Within transition-state theory on ωB97M-V//r2SCAN+rVV10, (diethylamino)trimethylsilane adsorbed on amorphous HfO2 with 6.7 OH per nm² (1.19 nm² cell) (remark: not checked against measurements; one patch of a glass that a learned potential made) is found to have a kB T² d ln k_des/dT for molecular desorption at 250 °C of 1.04 eV, a log10 of the molecular desorption rate constant in s⁻¹ at 150 °C of 6.7, a log10 of the molecular desorption rate constant in s⁻¹ at 250 °C of 9.1, a log10 of the molecular desorption rate constant in s⁻¹ at 350 °C of 10.7 and a log10 of the molecular desorption rate constant in s⁻¹ at 450 °C of 11.9. Tetraisopropoxohafnium adsorbed on beta-Si3N4 (0001) with 6.0 OH and 6.0 NH groups per nm² (1.50 nm² cell) was studied in transition-state theory on r2SCAN+rVV10 (remark: not checked against measurements; the slab has a lower form), where its kB T² d ln k_des/dT for molecular desorption at 250 °C equals 1.63 eV, its log10 of the desorption prefactor of the molecularly adsorbed species in s⁻¹ at 250 °C equals 21.6, its log10 of the molecular desorption rate constant in s⁻¹ at 150 °C equals 2.2, its log10 of the molecular desorption rate constant in s⁻¹ at 250 °C equals 5.9, its log10 of the molecular desorption rate constant in s⁻¹ at 350 °C equals 8.4 and its log10 of the molecular desorption rate constant in s⁻¹ at 450 °C equals 10.2. Bis(ethylcyclopentadienyl)ruthenium adsorbed on a full inhibitor layer of benzotriazole (bound by benzotriazole + OH* → C6H4N3* + H2O; 2.1 per nm²), less one molecule per cell, on a-SiO2 with an OH site density of 4.1 sites/nm² (1.45 nm² cell) was studied in transition-state theory on r2SCAN+rVV10 (remark: not checked against measurements; a better pose may have been missed; one patch of a glass that a learned potential made; the reference layer relaxed to a lower form; the slab has a lower form; with estimated vibrations), where its kB T² d ln k_des/dT for molecular desorption at 250 °C equals 0.77 eV, its log10 of the desorption prefactor of the molecularly adsorbed species in s⁻¹ at 250 °C equals 18.2, its log10 of the molecular desorption rate constant in s⁻¹ at 150 °C equals 9.1, its log10 of the molecular desorption rate constant in s⁻¹ at 250 °C equals 10.9 and its log10 of the molecular desorption rate constant in s⁻¹ at 350 °C equals 12.0. Bis(tert-butylimido)bis(dimethylamido)molybdenum adsorbed on a full inhibitor layer of acetylacetone (enol) (bound by Hacac → C5H7O2* + ½ H2; 2.7 per nm²) on clean W(110) (1.48 nm² cell) was studied in transition-state theory on r2SCAN+rVV10 (remark: not checked against measurements; with estimated vibrations), where its kB T² d ln k_des/dT for molecular desorption at 250 °C equals 0.78 eV, its log10 of the desorption prefactor of the molecularly adsorbed species in s⁻¹ at 250 °C equals 19.7, its log10 of the molecular desorption rate constant in s⁻¹ at 150 °C equals 10.4 and its log10 of the molecular desorption rate constant in s⁻¹ at 250 °C equals 12.2. Within transition-state theory on optB88-vdW//r2SCAN+rVV10, (cyclopentadienyl)tris(dimethylamido)hafnium adsorbed on a full inhibitor layer of butylamine (bound by BuNH2 → C4H10N* + ½ H2; 2.5 per nm²), less one molecule per cell, on clean Ru(0001) (1.57 nm² cell) (remark: not checked against measurements; with estimated vibrations) is found to have a kB T² d ln k_des/dT for molecular desorption at 250 °C of 1.93 eV, a log10 of the molecular desorption rate constant in s⁻¹ at 150 °C of 0.9, a log10 of the molecular desorption rate constant in s⁻¹ at 250 °C of 5.3 and a log10 of the molecular desorption rate constant in s⁻¹ at 350 °C of 8.2.